First-principles data

At the r²SCAN level, orthorhombic Ba4SbCl5 (010) [Pmn21] shows an ionization potential of 3.1 eV.

According to r2SCAN+rVV10, CaFe2O4-type strontium yttrium oxide (001) has an ionization potential of 5.4 eV.

According to r²SCAN, tetragonal AgHg2GaS4 (001) [I-42m] has an ionization potential of 5.7 eV.

At the r²SCAN level, monoclinic AgMgGaSe3 (010) [Cm] shows an ionization potential of 5.8 eV.

At the r²SCAN level, orthorhombic ordered In0.5Ga0.5N (110) [Pmc21] shows an ionization potential of 5.4 eV.

At the r²SCAN level, orthorhombic LiSrBS3 (001) [Pnma] shows an ionization potential of 5.6 eV.

At the r²SCAN level, rhombohedral NdZnPO (0001) [R-3m] (remark: 4f levels left out) shows an ionization potential of 4.7 eV.

At the r²SCAN level, orthorhombic KCuHfS3 (010) [Cmcm] shows an ionization potential of 2.0 eV.

According to r²SCAN, orthorhombic Cs2PtAs2 (010) [Cmcm] has an ionization potential of 1.8 eV.

At the r²SCAN level, orthorhombic Mg2ZnS3 (110) [Cmc21] shows an ionization potential of 6.7 eV.

At the r2SCAN+rVV10 level, the (100) facet of monoclinic neodymium diselenide (NdSe2) [P21/c] (remark: 4f levels left out) shows an ionization potential of 5.3 eV.

According to r²SCAN, the (001) surface of Cu2MgSiTe4 [I-42m] has an ionization potential of 4.8 eV.